{"formula": "AlAs", "case": "slab model of the (110) surface, ≈14-Å-thick layer", "xc": "PBE+D3(BJ)", "IP [eV]": 5.29}
{"formula": "Cd2SSe", "sg": "R3m", "case": "(11-20)-oriented surface, 6.3 Å thick layer", "xc": "HSE06@PBE", "IP [eV]": 6.32}
{"formula": "In2GaAlN4", "sg": "R3m", "case": "(11-20) surface, 6.7 Å film", "xc": "GGA-PBEsol", "IP [eV]": 5.40}
{"formula": "half-Heusler LiInSn", "sg": "F-43m", "case": "(110) surface, 4.7 Å film", "xc": "GGA-PBEsol", "IP [eV]": 3.74}
{"formula": "Ge2STe", "sg": "Cm", "case": "(010)-oriented surface, 6.0 Å thick layer", "xc": "revPBE", "IP [eV]": 4.89}
{"formula": "wurtzite MgO", "case": "(10-10)-oriented surface, 14.3 Å thick layer", "xc": "MS2", "IP [eV]": 5.46, "measured": "MgO (Fm-3m): ionisation energy 6.7 eV (MIES)"}
{"formula": "AlBN2", "sg": "Cm", "case": "(010)-oriented surface, 6.7 Å thick layer", "xc": "GGA-PBE", "IP [eV]": 4.97}
{"formula": "Cd2SeTe", "sg": "P3m1", "case": "(11-20) surface, 6.7 Å film", "xc": "HSE06@PBE", "IP [eV]": 6.06}